[GGA-PBEsol] Zr2GeSiO8 (C2): cell volume per atom = 24.3 Å^3/atom
[PET-OMAD-S (machine-learned potential)] YSc2N3 (P21/m): transverse wave speed cT in a polycrystalline solid = 5.305 km s⁻¹, Debye temperature from elastic constants = 757.4 K
[PET-MAD-S 1.6 (machine-learned potential)] W2Mo3N5 (P-6m2), +1.6% biaxial strain in the (0001) plane, other dimensions held: strain energy per atom = 10.04 meV per atom, mean in-plane stress σ∥ (positive = tensile) = 9.687 GPa
[GGA-PBEsol] CdZnSe2 (R3m), +1.5% biaxial strain in the (0001) plane: strain perpendicular to the (0001) plane = -1.128 %